First-principles data

formula	case	functional	result
hexagonal La2O3 with a bare (0001) surface	surface O atom (bonded to 4 La; 0.7 Å below the adsorbate-free surface's top heavy atom) beside intact adsorbed aniline, surface coverage 0.83 nm⁻²	r²SCAN on r²SCAN+rVV10 geometries	Bader charge of O (ground state) -1.36 e
baddeleyite-type HfO2	Nb_Hf–Si_Hf center, q = +1	r2SCAN	Bader charge of O (one atom 1.5 Å from the defect's centre) -1.23 e; Bader charge of O (one atom 1.6 Å from the defect's centre) -1.26 e; Bader charge of O (one atom 2.0 Å from the defect's centre) -1.49 e; Bader charge of O (mean over 2 atoms 2.4 Å from the defect's centre) -1.48 e; Bader charge of O (one atom 2.7 Å from the defect's centre) -1.31 e; Bader charge of O (one atom 2.8 Å from the defect's centre) -1.32 e